DFT results

| Compound | Space group | System | expt. | Theory | Result |
|---|---|---|---|---|---|
| (11-20) ordered CdS0.5Se0.5 surface | R3m, rhombohedral | 6.3 Å film | - | HSE06@PBE | calculated E_gap 2.5 eV |
| sodium ferrite (NaFeO2) | C2/m, monoclinic | - | NaFeO2 (β, Pna21): ordered moment 4.2 μB (for Fe, 290 K) | BLYP | maximum local spin moment 3.707 Bohr magnetons |